DFT results

Calculations on monolayer InOBr stacked on monolayer GaS with r²SCAN+rVV10 yield an areal binding energy of 10.7 meV/Å^2, a d_interlayer of 3.44 Å and an interlayer dipole step of 0.0110 eV.
With r²SCAN+rVV10, we obtain for monolayer ZrNBr stacked on monolayer HfS2 an areal binding energy of 13.6 meV/Å^2, a d_interlayer of 3.40 Å and an interlayer dipole step of -0.0591 eV.
With r²SCAN+rVV10, we obtain for monolayer PtSeS stacked on monolayer Cu2WS4 an areal binding energy of 13.4 meV/Å^2, a d_interlayer of 3.15 Å and an interlayer dipole step of 0.105 eV.
Calculations on monolayer WS2 stacked on monolayer In2Se3-oct with r²SCAN+rVV10 yield an areal binding energy of 15.5 meV/Å^2, a d_interlayer of 3.41 Å and an interlayer dipole step of -0.146 eV.
Calculations on PtTeSe on Sb2Te3 with r²SCAN+rVV10 yield an areal binding energy of 16.3 meV/Å^2, a d_interlayer of 3.37 Å and an interlayer dipole step of 0.222 eV.
With r²SCAN+rVV10, we obtain for monolayer CaFI stacked on monolayer ZrNBr an areal binding energy of 11.2 meV/Å^2, a d_interlayer of 3.67 Å and an interlayer dipole step of 0.0353 eV.
Calculations on monolayer YOI stacked on monolayer HfS2 with r²SCAN+rVV10 yield an areal binding energy of 12.0 meV/Å^2, a d_interlayer of 3.57 Å and an interlayer dipole step of -0.0876 eV.
Calculations on monolayer MoSe2 stacked on monolayer HfNBr with r²SCAN+rVV10 yield an areal binding energy of 15.3 meV/Å^2, a d_interlayer of 3.57 Å and an interlayer dipole step of 0.0771 eV.
With r²SCAN+rVV10, we obtain for ZrSeS on HfS2 an areal binding energy of 13.6 meV/Å^2, a d_interlayer of 3.33 Å and an interlayer dipole step of 0.00675 eV.
With r²SCAN+rVV10, we obtain for monolayer WSi2N4 stacked on monolayer SiH an areal binding energy of 11.2 meV/Å^2, a d_interlayer of 2.58 Å and an interlayer dipole step of -0.0702 eV.
With r²SCAN+rVV10, we obtain for PtSe2 on ZrSeS an areal binding energy of 14.3 meV/Å^2, a d_interlayer of 3.34 Å and an interlayer dipole step of -0.0694 eV.
Calculations on monolayer MoxW1−xSe2 (x = 0.5) stacked on monolayer WSTe with r²SCAN+rVV10 yield an areal binding energy of 18.3 meV/Å^2, a d_interlayer of 3.74 Å and an interlayer dipole step of 0.122 eV.